Q: What does PW91+SOC give for the (0001) surface of Te in P3121 (8.0 Å film)?
A: The workfunction is 4.56 eV.
As measured, Te (P3121) has a work function of 4.98 eV.

Q: What does DFT-PBE give for the (001) surface of GeSiN2O in P21 (9.7 Å film)?
A: The electron affinity χ is 3.92 eV.

Q: What does RPBE give for a (311) film of Rh (about 11 Å thick, with Co for the outermost Rh) (remark: doubtful)?
A: The density of states within about 0.2 eV of the Fermi energy is 1.501 states/eV per atom.

Task: estimate the DFT-PBE result for PtPdSi₂ (010) in No. 26 (11.9 Å film).
Answer: density of states within about 0.2 eV of the Fermi energy 0.490 states/eV per atom

Task: estimate the optB88-vdW result for Cᵢ× in C15 SrRh₂ (24-atom cell, Sr-rich) (remark: doubtful: it includes the strain energy of another functional's geometry).
Answer: ΔEf 0.04 eV

Task: estimate the DFT-PBEsol result for a (10-10) film of Hf (about 11 Å thick, with Sc for the outermost Hf).
Answer: workfunction 2.58 eV

Q: What does rev-vdW-DF2 give for Ge2Ti2Te5 in P-3m1?
A: The density of states within about 0.4 eV of the Fermi energy is 0.654 states/eV per atom.

Q: What does DFT-PBEsol give for SrPtGe₃ (100) in No. 107 (4.5 Å film)?
A: The surface energy is 0.89 J/m².

Q: What does DFT-PBE give for KCl (110) (20.3 Å film)?
A: The calculated band gap is 4.37 eV.
In experiments on bulk KCl (rocksalt, Fm-3m), the band gap is 8.4 eV.

Task: estimate the DFT-PBEsol result for a (100) film of ThCu₂Ge₂ (about 8 Å thick (on the ordered crystal's own axes)).
Answer: density of states within about 0.2 eV of the Fermi energy 0.504 states/eV per atom

Q: What does DFT-PBE give for Hf₄Al₃ in No. 65?
A: The density of states within about 0.4 eV of the Fermi energy is 0.471 states/eV per atom.

Task: estimate the DFT-PBEsol result for B31 NiSi (100) (10.4 Å film) (remark: doubtful: it includes the strain energy of another functional's geometry).
Answer: surface energy 2.42 J/m²

Task: estimate the DFT-PBE result for In₂PAs (112̄0) in No. 160 (6.4 Å film).
Answer: electron affinity χ 4.42 eV

Q: What does hybrid DFT (HSE06) give for YScN₂ (110) in No. 123 (9.4 Å film)?
A: The ionization potential is 3.67 eV.

Task: estimate the DFT (r2SCAN) result for WMo (010) in No. 74 (6.7 Å film).
Answer: surface energy 3.38 J/m²

Task: estimate the r²SCAN+rVV10 result for SnSSe in No. 156.
Answer: lattice parameter a 3.748 Å and c 12.20 Å

Task: estimate the vdW-DF2 result for V_Ge× (site 2 of 5) in SnSi₄Ge₅ in No. 8 (30-atom cell).
Answer: density of states within about 0.4 eV of the Fermi energy 0.205 states/eV per atom

Task: estimate the DFT (LDA) result for Au_Ir (site 2 of 2) in VIr₃ in No. 139 (1 in 24).
Answer: density of states within about 0.4 eV of the Fermi energy 0.804 states/eV per atom

Q: What does SevenNet-l3i5 (machine-learned potential) give for Mg₂Zn₃O₅ in No. 44?
A: The heat of formation is -1.91 eV atom⁻¹.

Task: estimate the DFT-PBE result for the (101) surface of Co2B in I4/mcm (4.8 Å film).
Answer: workfunction 4.50 eV

Task: estimate the PET-OMat-S (machine-learned potential) result for ZrSnSe₄ in No. 10 (remark: doubtful: it includes the strain energy of another functional's geometry).
Answer: heat of formation -0.78 eV atom⁻¹

Task: estimate the HSE03 result for Na₂MgMn₃O₈ in No. 166.
Answer: calculated band gap 2.78 eV

Q: What does vdW-DF-cx give for a (0001) film of Mn3Ir (about 8 Å thick, with Mg for the outermost Mn)?
A: The density of states within about 0.2 eV of the Fermi energy is 0.978 states/eV per atom.

Q: What does BLYP give for V_Ti× (site 2 of 2) in NbTi₃O₈ in No. 65 (24-atom cell)?
A: The density of states within about 0.4 eV of the Fermi energy is 0.366 states/eV per atom.